Simulation summary

HSE predicts that a Pd dopant on a Hf site in monoclinic HfO2 (space group P21/c) (net magnetization 1 μB (q = -1), 0 μB (q = -2), metastable geometry for q = -2) (remark: a lower electronic state was found; such values missed their lab check) has an E_rel (q = -1, from the q = -2 geometry) of 1.07 eV, a dimensionless Huang–Rhys coupling constant S for the defect relaxing in charge state -1 from its charge -2 geometry of 26, a 1D effective phonon energy ħΩ, charge -1, -1/-2 CCD of 35 meV, an E_rel (q = -2, from the q = -1 geometry) of 1.09 eV, a dimensionless Huang–Rhys coupling constant S for the defect relaxing in charge state -2 from its charge -1 geometry of 28 and a 1D effective phonon energy ħΩ, charge -2, -1/-2 CCD of 32 meV. r²SCAN gives an O vacancy defect in α-quartz SiO2 (space group P3221) (total magnetic moment 0 μB for q = 0 and 1 μB for q = -1) (remark: the same atoms are lower as another defect; one charge would lose its carrier to a band; such values missed their lab check) an E_rel (q = 0, from the q = -1 geometry) of 1.89 eV, a dimensionless Huang–Rhys coupling constant S for the defect relaxing in charge state 0 from its charge -1 geometry of 61, a 1D effective phonon energy ħΩ, charge 0, 0/-1 CCD of 27 meV, a 1D effective phonon energy ħΩ, charge -1, 0/-1 CCD of 28 meV and an emission linewidth at 0 K for hole capture by the -1 charge state of 0.66 eV. r²SCAN predicts that the N self-interstitial in beta-Si3N4 (net magnetization 1 μB (q = 0), 0 μB (q = -1), metastable geometry for q = -1) (remark: such values missed their lab check) has an E_rel (q = 0, from the q = -1 geometry) of 0.95 eV, a dimensionless Huang–Rhys coupling constant S for the defect relaxing in charge state 0 from its charge -1 geometry of 12, a 1D effective phonon energy ħΩ, charge 0, 0/-1 CCD of 72 meV, an E_rel (q = -1, from the q = 0 geometry) of 0.94 eV, a dimensionless Huang–Rhys coupling constant S for the defect relaxing in charge state -1 from its charge 0 geometry of 12 and a 1D effective phonon energy ħΩ, charge -1, 0/-1 CCD of 68 meV.